First-principles data

## MoWIr4In2 (space group P4/mmm, No. 123)
LAK results
remark: doubtful: it includes the strain energy of another functional's geometry
formation enthalpy: -0.25 eV atom⁻¹